Calculated properties

r2SCAN meta-GGA gives CsLiO4Te (space group I-4) a bulk modulus of 27 GPa.
DFT-LDA predicts that Ir4Sc3Zn (space group P4/mmm) has a bulk modulus of 208 GPa.
r2SCAN meta-GGA predicts that CuAu-I-type MnPd has a bulk modulus of 143 GPa.
r2SCAN+U predicts that Bi16CdNi7O48 (space group C2/m) has a bulk modulus of 149 GPa.
r2SCAN meta-GGA gives Si4Y5 (space group P21/c) a bulk modulus of 76 GPa.
r2SCAN+rVV10 predicts that Mg2P2Zn (space group P3m1) has a bulk modulus of 73 GPa.
r2SCAN+rVV10 gives Ag2Se4SiSr (space group I222) a bulk modulus of 47 GPa.
r2SCAN meta-GGA gives BaFeIrAs2 (space group I-4m2) a bulk modulus of 77 GPa.